Relaxed structures from a DFT study of B on Be's site next to B on Be's site in BeO (P63mc)

They can include metastable forms, forms that only their symmetry keeps from distorting, and reference structures, such as a clean host or a free molecule. Many lattices were held, and may come from another functional. Learned potentials proposed many of the starting structures, and made any amorphous part.

A supercell with the defect (2 B, 50 Be and 52 O atoms, charge -2), relaxed in r2SCAN:
104
Lattice="2.6907 -9.321 0 -9.4176 2.3303 0 0 -4.6605 -8.7411" pbc="T T T"
Be -6.719 -10.108 -8.716
Be -4.057 -10.11 -8.714
Be -1.359 -10.081 -8.732
Be 1.355 -10.082 -8.731
Be -5.362 -7.762 -8.701
Be -2.7 -7.755 -8.721
Be -0.012 -7.768 -8.728
Be -6.699 -5.42 -8.718
Be -8.075 -3.113 -8.728
O -1.389 -5.434 -7.158
O -5.339 -3.103 -7.151
O 0.015 -12.429 -7.116
O -6.704 -10.161 -7.051
O -1.352 -10.125 -7.106
O 1.359 -10.146 -7.108
O -5.381 -7.805 -7.084
O -2.722 -7.774 -7.095
O -0.005 -7.841 -7.146
O -6.7 -5.467 -7.134
O -4.04 -5.428 -7.123
O -8.085 -3.176 -7.077
O -4.064 -10.157 -7.047
Be 0.004 -10.878 -6.56
Be -0.07 -6.314 -6.629
Be -6.656 -3.935 -6.561
Be -4.023 -3.892 -6.562
Be -1.35 -3.915 -6.561
Be -2.681 -10.906 -6.541
Be -6.721 -8.582 -6.531
Be -4.054 -8.583 -6.522
Be -1.353 -8.562 -6.488
Be 1.369 -8.569 -6.537
Be -5.389 -6.231 -6.496
Be -2.725 -6.224 -6.548
Be -8.078 -1.687 -6.496
O -0.472 -6.479 -5.167
O -6.409 -3.985 -5.061
O -1.552 -8.685 -4.956
O 1.482 -8.637 -4.998
O 0.013 -10.884 -4.918
O -4.103 -8.651 -4.894
O -6.72 -8.64 -4.889
O -5.276 -6.335 -4.944
O -2.787 -6.225 -4.908
O -3.944 -3.889 -4.918
O -1.339 -3.916 -4.905
O -5.382 -1.622 -4.895
O -8.089 -1.785 -4.715
Be -1.351 -10.089 -4.402
Be 1.361 -10.05 -4.406
Be -5.398 -7.778 -4.392
Be -2.713 -7.808 -4.42
Be -4.102 -5.471 -4.4
Be -1.427 -5.476 -4.397
Be -5.316 -3.162 -4.405
Be -2.666 -3.102 -4.383
Be -7.23 -5.057 -4.325
Be -0.016 -3.172 -4.318
Be -6.694 -0.846 -4.333
B 0.35 -6.673 -4.06
B -8.287 -3.056 -3.816
O 0.007 -7.602 -2.785
O 1.34 -10.044 -2.723
O -5.401 -7.751 -2.708
O -2.71 -7.723 -2.734
O -6.756 -5.357 -2.69
O -4.088 -5.414 -2.711
O -1.493 -5.364 -2.663
O -5.317 -3.085 -2.707
O -2.685 -3.061 -2.719
O 0 -3.09 -2.67
O -6.681 -0.708 -2.69
O -4.018 -0.733 -2.729
O -7.834 -2.9 -2.464
Be -1.343 -8.474 -2.289
Be -4.027 -8.489 -2.192
Be 1.339 -8.469 -2.226
Be -5.427 -6.184 -2.232
Be -2.76 -6.182 -2.177
Be -0.073 -6.047 -2.246
Be -4.017 -3.872 -2.185
Be -1.385 -3.845 -2.159
Be -5.343 -1.528 -2.186
Be -2.691 -1.509 -2.207
Be -0.017 -1.51 -2.185
Be -6.613 -3.854 -2.101
Be -8.009 -1.396 -2.069
O -1.327 -8.51 -0.595
O 1.334 -8.508 -0.558
O -0.007 -6.158 -0.551
O -2.7 -1.541 -0.557
O -5.395 -6.218 -0.526
O -2.717 -6.199 -0.525
O -6.69 -3.888 -0.473
O -4.031 -3.889 -0.518
O -1.363 -3.861 -0.526
O -8.057 -1.497 -0.481
O -5.365 -1.548 -0.542
O -0.013 -1.535 -0.536
O -6.72 0.798 -0.539
Be -2.673 -7.75 -0.022
Be -0.002 -7.728 -0.028
Be -1.371 -0.752 -0.027
Be -4.031 -0.75 -0.016

A supercell with the defect (2 B, 50 Be and 52 O atoms, charge -2), relaxed in HSE06:
104
Lattice="2.6907 -9.321 0 -9.4176 2.3303 0 0 -4.6605 -8.7411" pbc="T T T"
Be -6.72 -10.108 -8.716
Be -4.057 -10.11 -8.714
Be -1.359 -10.081 -8.734
Be 1.355 -10.082 -8.73
Be -5.362 -7.761 -8.703
Be -2.701 -7.755 -8.722
Be -0.012 -7.767 -8.728
Be -6.699 -5.42 -8.72
Be -8.076 -3.113 -8.728
O -1.388 -5.435 -7.157
O -5.339 -3.104 -7.152
O 0.015 -12.43 -7.115
O -6.704 -10.161 -7.051
O -1.352 -10.125 -7.107
O 1.359 -10.145 -7.107
O -5.381 -7.805 -7.085
O -2.723 -7.775 -7.096
O -0.006 -7.841 -7.145
O -6.699 -5.468 -7.135
O -4.039 -5.428 -7.124
O -8.084 -3.176 -7.078
O -4.065 -10.158 -7.047
Be 0.004 -10.877 -6.56
Be -0.072 -6.315 -6.627
Be -6.655 -3.936 -6.564
Be -4.023 -3.893 -6.562
Be -1.35 -3.915 -6.56
Be -2.681 -10.906 -6.542
Be -6.721 -8.582 -6.531
Be -4.054 -8.583 -6.522
Be -1.357 -8.563 -6.493
Be 1.371 -8.569 -6.537
Be -5.386 -6.232 -6.499
Be -2.723 -6.224 -6.548
Be -8.078 -1.686 -6.497
O -0.469 -6.48 -5.163
O -6.41 -3.983 -5.061
O -1.558 -8.688 -4.96
O 1.483 -8.633 -4.996
O 0.013 -10.883 -4.918
O -4.105 -8.653 -4.893
O -6.72 -8.641 -4.889
O -5.272 -6.337 -4.946
O -2.786 -6.225 -4.909
O -3.944 -3.89 -4.918
O -1.34 -3.916 -4.905
O -5.382 -1.623 -4.895
O -8.091 -1.792 -4.71
Be -1.354 -10.091 -4.403
Be 1.363 -10.051 -4.407
Be -5.397 -7.78 -4.391
Be -2.718 -7.809 -4.421
Be -4.1 -5.471 -4.4
Be -1.425 -5.477 -4.396
Be -5.314 -3.163 -4.404
Be -2.665 -3.102 -4.383
Be -7.231 -5.052 -4.32
Be -0.016 -3.175 -4.317
Be -6.696 -0.849 -4.332
B 0.344 -6.675 -4.048
B -8.285 -3.056 -3.818
O 0.009 -7.595 -2.79
O 1.34 -10.043 -2.723
O -5.401 -7.751 -2.708
O -2.71 -7.723 -2.734
O -6.756 -5.355 -2.688
O -4.087 -5.414 -2.711
O -1.492 -5.364 -2.663
O -5.318 -3.084 -2.707
O -2.686 -3.06 -2.719
O -0.001 -3.09 -2.669
O -6.681 -0.709 -2.69
O -4.018 -0.732 -2.73
O -7.839 -2.901 -2.464
Be -1.343 -8.471 -2.289
Be -4.028 -8.49 -2.192
Be 1.339 -8.467 -2.226
Be -5.427 -6.184 -2.229
Be -2.76 -6.182 -2.177
Be -0.068 -6.041 -2.247
Be -4.017 -3.872 -2.185
Be -1.385 -3.845 -2.159
Be -5.343 -1.527 -2.186
Be -2.69 -1.509 -2.207
Be -0.018 -1.51 -2.185
Be -6.614 -3.852 -2.1
Be -8.011 -1.396 -2.069
O -1.326 -8.51 -0.597
O 1.333 -8.508 -0.559
O -2.7 -1.541 -0.558
O -5.395 -6.218 -0.527
O -2.717 -6.2 -0.526
O -0.007 -6.159 -0.55
O -6.691 -3.887 -0.473
O -4.031 -3.889 -0.519
O -1.363 -3.862 -0.526
O -8.057 -1.497 -0.481
O -5.365 -1.548 -0.542
O -0.014 -1.536 -0.536
O -6.72 0.798 -0.539
Be -2.673 -7.75 -0.024
Be -0.002 -7.727 -0.027
Be -1.37 -0.752 -0.028
Be -4.031 -0.749 -0.017

A supercell with the defect (2 B, 50 Be and 52 O atoms, charge -2), relaxed in PBEsol:
104
Lattice="2.6907 -9.321 0 -9.4176 2.3303 0 0 -4.6605 -8.7411" pbc="T T T"
Be -6.72 -10.107 -8.714
Be -4.057 -10.108 -8.711
Be -1.358 -10.081 -8.735
Be 1.355 -10.081 -8.731
Be -5.361 -7.758 -8.701
Be -2.7 -7.753 -8.72
Be -0.012 -7.768 -8.734
Be -6.699 -5.419 -8.722
Be -8.075 -3.112 -8.73
O -0.003 -7.845 -7.151
O -1.388 -5.434 -7.159
O -5.34 -3.102 -7.153
O 0.014 -12.429 -7.115
O -6.703 -10.158 -7.05
O -1.351 -10.121 -7.106
O 1.36 -10.144 -7.106
O -5.38 -7.799 -7.081
O -2.719 -7.774 -7.093
O -6.702 -5.466 -7.134
O -4.041 -5.428 -7.121
O -8.084 -3.175 -7.081
O -4.065 -10.154 -7.046
Be 0.003 -10.876 -6.559
Be -0.069 -6.312 -6.639
Be -6.659 -3.93 -6.568
Be -4.025 -3.891 -6.559
Be -1.35 -3.915 -6.559
Be -2.679 -10.903 -6.541
Be -6.721 -8.58 -6.53
Be -4.051 -8.579 -6.52
Be -1.352 -8.559 -6.489
Be 1.368 -8.568 -6.541
Be -5.389 -6.227 -6.496
Be -2.721 -6.222 -6.542
Be -8.077 -1.684 -6.489
O -0.475 -6.497 -5.176
O -6.415 -3.973 -5.061
O -1.551 -8.684 -4.95
O 1.471 -8.631 -4.993
O 0.013 -10.886 -4.917
O -6.722 -8.64 -4.887
O -4.107 -8.648 -4.891
O -5.291 -6.323 -4.934
O -2.788 -6.222 -4.903
O -3.944 -3.889 -4.915
O -1.336 -3.918 -4.906
O -5.379 -1.621 -4.894
O -8.086 -1.792 -4.723
Be -1.35 -10.094 -4.399
Be 1.36 -10.055 -4.404
Be -5.402 -7.777 -4.387
Be -2.719 -7.804 -4.417
Be -4.103 -5.464 -4.393
Be -1.41 -5.479 -4.386
Be -5.313 -3.158 -4.397
Be -2.661 -3.104 -4.38
Be -7.219 -5.062 -4.318
Be -0.012 -3.179 -4.319
Be -6.695 -0.848 -4.335
B 0.345 -6.7 -4.059
B -8.282 -3.066 -3.839
O 0.008 -7.605 -2.792
O 1.339 -10.046 -2.723
O -5.401 -7.751 -2.708
O -2.711 -7.721 -2.733
O -6.755 -5.356 -2.691
O -4.087 -5.411 -2.709
O -1.488 -5.364 -2.663
O -5.32 -3.083 -2.707
O -2.685 -3.061 -2.719
O 0 -3.09 -2.671
O -6.682 -0.711 -2.693
O -4.019 -0.734 -2.729
O -7.85 -2.908 -2.465
Be -1.341 -8.472 -2.292
Be -0.051 -6.035 -2.254
Be -4.028 -8.489 -2.193
Be 1.336 -8.47 -2.227
Be -5.427 -6.184 -2.227
Be -2.759 -6.182 -2.175
Be -4.015 -3.871 -2.181
Be -1.383 -3.845 -2.16
Be -5.345 -1.527 -2.186
Be -2.691 -1.51 -2.206
Be -0.018 -1.511 -2.186
Be -6.615 -3.854 -2.101
Be -8.014 -1.396 -2.074
O -1.326 -8.51 -0.599
O 1.334 -8.508 -0.56
O -0.005 -6.159 -0.551
O -2.701 -1.541 -0.557
O -5.395 -6.217 -0.529
O -2.717 -6.198 -0.525
O -6.691 -3.886 -0.472
O -4.031 -3.888 -0.517
O -1.363 -3.861 -0.528
O -8.056 -1.499 -0.483
O -5.366 -1.547 -0.542
O -0.014 -1.536 -0.538
O -6.72 0.797 -0.541
Be -2.672 -7.75 -0.026
Be -0.002 -7.725 -0.027
Be -1.371 -0.75 -0.03
Be -4.031 -0.747 -0.016

A supercell with the defect (2 B, 50 Be and 52 O atoms, charge -2), relaxed in RPBE:
104
Lattice="2.6907 -9.321 0 -9.4176 2.3303 0 0 -4.6605 -8.7411" pbc="T T T"
Be -6.72 -10.108 -8.714
Be -4.057 -10.109 -8.711
Be -1.357 -10.082 -8.736
Be 1.355 -10.082 -8.732
Be -5.361 -7.758 -8.701
Be -2.699 -7.754 -8.72
Be -0.012 -7.768 -8.734
Be -6.699 -5.419 -8.721
Be -8.075 -3.112 -8.729
O -0.003 -7.845 -7.151
O -1.388 -5.433 -7.159
O -5.341 -3.102 -7.152
O 0.014 -12.429 -7.116
O -1.351 -10.122 -7.106
O 1.359 -10.144 -7.106
O -5.38 -7.799 -7.081
O -2.719 -7.774 -7.093
O -6.702 -5.466 -7.132
O -4.042 -5.428 -7.121
O -8.085 -3.176 -7.08
O -6.702 -10.159 -7.05
O -4.065 -10.155 -7.045
Be 0.003 -10.877 -6.56
Be -0.067 -6.312 -6.641
Be -6.661 -3.93 -6.565
Be -4.025 -3.892 -6.56
Be -1.35 -3.915 -6.56
Be -2.68 -10.903 -6.541
Be -6.721 -8.58 -6.53
Be -4.051 -8.579 -6.521
Be -1.351 -8.559 -6.488
Be 1.367 -8.568 -6.539
Be -5.39 -6.227 -6.494
Be -2.721 -6.223 -6.543
Be -8.078 -1.684 -6.489
O -0.47 -6.493 -5.177
O -6.425 -3.968 -5.056
O 1.464 -8.63 -4.991
O 0.013 -10.886 -4.917
O -1.543 -8.681 -4.948
O -6.722 -8.639 -4.887
O -4.106 -8.647 -4.891
O -5.296 -6.321 -4.933
O -2.788 -6.224 -4.903
O -3.946 -3.89 -4.916
O -1.337 -3.918 -4.906
O -5.379 -1.619 -4.895
O -8.087 -1.79 -4.727
Be -1.349 -10.093 -4.399
Be 1.359 -10.054 -4.405
Be -5.403 -7.775 -4.388
Be -2.716 -7.806 -4.418
Be -4.105 -5.465 -4.394
Be -1.409 -5.479 -4.386
Be -5.315 -3.158 -4.398
Be -2.662 -3.104 -4.381
Be -7.232 -5.055 -4.316
Be -0.012 -3.178 -4.321
Be -6.696 -0.847 -4.336
B 0.348 -6.699 -4.058
B -8.284 -3.069 -3.834
O 0.006 -7.613 -2.789
O 1.34 -10.046 -2.724
O -5.401 -7.751 -2.709
O -2.71 -7.722 -2.734
O -6.754 -5.358 -2.692
O -4.087 -5.412 -2.71
O -1.488 -5.364 -2.666
O -5.318 -3.084 -2.708
O -2.685 -3.061 -2.72
O 0.001 -3.09 -2.672
O -6.682 -0.71 -2.694
O -4.018 -0.735 -2.729
O -7.844 -2.908 -2.464
Be -1.342 -8.474 -2.291
Be -0.052 -6.037 -2.259
Be -4.028 -8.489 -2.193
Be 1.336 -8.471 -2.227
Be -5.427 -6.185 -2.228
Be -2.759 -6.183 -2.176
Be -4.014 -3.872 -2.181
Be -1.382 -3.845 -2.161
Be -5.344 -1.527 -2.187
Be -2.691 -1.51 -2.206
Be -0.018 -1.511 -2.187
Be -6.612 -3.857 -2.101
Be -8.013 -1.395 -2.075
O -1.327 -8.511 -0.598
O 1.334 -8.508 -0.561
O -0.005 -6.16 -0.554
O -2.701 -1.542 -0.557
O -5.395 -6.218 -0.529
O -2.716 -6.199 -0.525
O -6.69 -3.888 -0.471
O -4.03 -3.888 -0.517
O -1.363 -3.862 -0.528
O -8.057 -1.499 -0.483
O -5.366 -1.548 -0.542
O -0.014 -1.536 -0.538
O -6.721 0.797 -0.541
Be -2.672 -7.751 -0.026
Be -0.002 -7.725 -0.028
Be -1.371 -0.751 -0.031
Be -4.031 -0.748 -0.016
